First-principles data

| Compound | Symmetry | Theory | Result |
|---|---|---|---|
| Ra2MgPaO6 | Fm-3m | HSE06 hybrid DFT | max. abs. magnetic moment per O atom (within atomic spheres) 0.17 μ_B |
| FeCoAlSi | F-43m | r2SCAN meta-GGA | elastic modulus c11 361 GPa; elastic modulus c12 142 GPa; elastic modulus c44 159 GPa |
| BaScCo4P4 | P4/mmm | r2SCAN meta-GGA | imaginary part of the interband dielectric function at 3 eV 9.3; imaginary part of the interband dielectric function at 5 eV 8.6 |
| Y2Rh6SiB | Fm-3m | r2SCAN meta-GGA | 2p-projected electron count per B site in the occupied bands 2.3; mean energy of the filled boron 2p states measured from the Fermi level -4.63 eV |
| VMn4Ga | C2/m | r2SCAN meta-GGA | mean Bader basin volume V_Bader of V 12.5 Å³; mean Bader basin volume V_Bader of Mn 14.1 Å³; mean Bader basin volume V_Bader of Ga 17.0 Å³ |
| GdCu2InO4 | P-3m1 | r2SCAN meta-GGA | in-plane (ab) hole effective mass 2.4 m0; hole effective mass along c 20 m0 |
| Ta5FeRu4 | P4/mmm | r2SCAN meta-GGA | magnitude of ms(Fe) with SOC 1.99 μ_B; total spin moment (SOC included) 1.26 μB per formula unit |
| Zr6IrZn5 | Cmmm | r2SCAN meta-GGA | plasma energy ħω_p 2.40 eV; Fermi velocity vF (rms) 2.94 ×10⁵ m/s; ρ·λ 27.2 ×10⁻¹⁶ Ω m²; lowest free-carrier plasma energy 2.14 eV; plasma frequency along the direction where it is highest 2.60 eV; resistivity × MFP along the best axis 24.1 ×10⁻¹⁶ Ω m² |
| Pa2O4Te | R-3m | r2SCAN meta-GGA | 5s-projected electron count per Te site in the occupied bands 1.7; occupied Te 5s band centre relative to the VBM -11.17 eV; 5p-projected electron count per Te site in the occupied bands 4.2; occupied Te 5p band centre relative to the VBM -2.41 eV |
| LaMgCdGe2 | I-4m2 | r2SCAN meta-GGA | interband ε2 averaged over 800–2500 nm 23 |
| La2Ni2InAl | Cm | r2SCAN meta-GGA | absorption cross section per unit volume of a small sphere in water from 400 to 700 nm 15 μm²/μm³; absorption cross section per unit volume of a small sphere in water from 700 to 1350 nm 5.2 μm²/μm³ |
| HgAs2 | P-3m1 | r²SCAN+rVV10 | electron density-of-states effective mass 0.65 m0; effective density of states in the conduction band at 300 K 1.3e+19 per cm³; spacing of the two lowest CBs 1.23 eV; effective mass of holes 0.26 m0; density-of-states mass md* for holes 0.94 m0; effective valence band density of states (300 K) 2.3e+19 per cm³ |
| Fe5Ir | Cmmm | r2SCAN meta-GGA | spectral reflectance R(λ) at 450 nm 51 %; spectral reflectance R(λ) at 550 nm 55 %; spectral reflectance R(λ) at 633 nm 57 %; spectral reflectance R(λ) at 650 nm 57 % |
| CrTiVS4 | Cm | HSE06 hybrid DFT | theoretical E_gap 1.31 eV |
| Ba3CrPu2O9 | P3m1 | r²SCAN+U | magnetic moment 0.27 Bohr magnetons per atom |
| YIn7 | Fm-3m | r2SCAN meta-GGA | elastic modulus c11 68.1 GPa; elastic modulus c12 40.8 GPa; elastic modulus c44 13.8 GPa |